Computed values

We ran DFT (r2SCAN) on Cu$_5$Sc$_6$ [Immm, no. 71] and found that its unscreened Drude plasma energy is 3.16 eV, its lowest bare plasma energy over all polarisations is 2.09 eV, its lowest volume plasmon energy E$_p$ is 12.94 eV, its Q$_{LSP}$ (−ε′/ε″) at 633 nm is 0.39, its fraction of incident sunlight absorbed by an opaque specimen is 41 % and its visible transmittance T$_{vis}$ at a film thickness of 10 nm is 47 %.
When Hg$_3$AuBr [R-3m, no. 166] is calculated with r2SCAN+rVV10, the unscreened Drude plasma energy is 4.20 eV, the lowest bare plasma energy over all polarisations is 3.83 eV, the fraction of incident sunlight absorbed by an opaque specimen is 54 %, the visible transmittance T$_{vis}$ at a film thickness of 10 nm is 36 %, the width of the energy range where the principal components of Re ε differ in sign is 0.08 eV and the average interband ε₂ between 800 and 2500 nm is 7.7.